Computed values

When wurtzite AlN with Mg on 8.33% of the cation sites and Si on 8.33% of the cation sites ((0001) film at +3% biaxial strain, one quasi-random Al40Mg4Si4N48 cell, uniform polarization reversal through the layered hexagonal structure) is calculated with HSE06 on r2SCAN+rVV10 geometries, the theoretical Eg (at the transition state) is 4.47 eV.
We ran r2SCAN+rVV10 on perovskite BaTiO3 doped with La and K on the Ba site (1 and 1 per 8 formula units, respectively) (lowest arrangement found, stress-free, space group Cm) (remark: not checked against measurements) and found that its theoretical Eg is 2.65 eV.
When B3-type AlN with cation-site occupancies of 4.17% In and 4.17% Gd (stress-free, one quasi-random Al44In2Gd2N48 cell) is calculated with LDA (remark: the same calculation in HSE06 missed its lab check; 4f levels left out), the theoretical Eg (counting any defect levels) is 3.02 eV.
When scandium and molybdenum co-doped HfO2, antipolar orthorhombic phase (Pbca), at 12.5% and 6.25% of cation sites, respectively (stress-free, one quasi-random Hf26Sc4Mo2O64 cell) is calculated with HSE06 on r2SCAN+rVV10 geometries (remark: not checked against measurements), the theoretical Eg (counting any defect levels) is 2.96 eV.
When Y-doped, O-deficient tetragonal HfO2 (P42/nmc) with Y on 12.5% of cation sites and compensating vacancies on 3.12% of O sites (clamped to the polar phase's (111) plane at -2% biaxial strain, in its own lowest orientation, one quasi-random Hf28Y4O62 cell) is calculated with HSE06 on r2SCAN+rVV10 geometries (remark: not checked against measurements; the tetragonal cell is distorted, and is tetragonal only on average), the theoretical Eg (counting any defect levels) is 6.01 eV.
When rock salt-type Al0.67Sc0.33N:Ca,Si (8.33% Ca, 8.33% Si, relative to all cations) (stress-free, one quasi-random Al24Sc16Si4Ca4N48 cell) is calculated with HSE06 on r2SCAN+rVV10 geometries (remark: this method missed its lab check), the theoretical Eg (counting any defect levels) is 1.83 eV.
When polar orthorhombic (Pca21) Hf0.5Zr0.5O2 with Sc on 12.5% of the cation sites and Mo on 6.25% of the cation sites (stress-free, one quasi-random Hf13Zr13Sc4Mo2O64 cell, uniform polarization reversal through the tetragonal structure) is calculated with HSE06 on r2SCAN+rVV10 geometries, the theoretical Eg (at the transition state) is 3.28 eV.
When Hf0.5Zr0.5O2 + 6.25 at.% Sr (cation basis), orthorhombic Pbca, antipolar, with 3.12% of O sites empty to balance the dopant charge (clamped to the polar phase's (001) plane at 0% biaxial strain, in its own lowest orientation, one quasi-random Hf15Zr15Sr2O62 cell) is calculated with HSE06 on r2SCAN+rVV10 geometries (remark: not checked against measurements), the theoretical Eg (counting any defect levels) is 5.46 eV.
When polar orthorhombic (Pca21) ZrO2 with Y on 6.25% of the cation sites and V on 6.25% of the cation sites (stress-free, one quasi-random Zr28Y2V2O64 cell) is calculated with HSE06 on r2SCAN+rVV10 geometries (remark: not checked against measurements), the theoretical Eg (counting any defect levels) is 3.40 eV.
When polar orthorhombic (Pca21) HfO2 with Ba on 3.12% of the cation sites and Nb on 6.25% of the cation sites (stress-free, one quasi-random Hf29Nb2BaO64 cell, lowest unconstrained path found for polarization reversal in 32 formula units) is calculated with HSE06 on r2SCAN+rVV10 geometries (remark: the saddle is unconfirmed), the theoretical Eg (at the transition state) is 4.66 eV.
When Na-doped monoclinic Hf0.5Zr0.5O2 (P21/c) with Na on 6.25% of cation sites and charge-compensating vacancies on 4.69% of O sites (stress-free, one quasi-random Hf15Zr15Na2O61 cell) is calculated with r²SCAN (remark: not checked against measurements), the theoretical Eg (counting any defect levels) is 4.13 eV.
We ran PBEsol on ZnO (wurtzite), Mn content 16.7% of cation sites (stress-free, one quasi-random Zn40Mn8O48 cell) (remark: the same calculation in HSE06 missed its lab check; a structure has almost no gap, so the k-mesh may be too coarse) and found that its theoretical Eg (counting any defect levels) is 0.00 eV.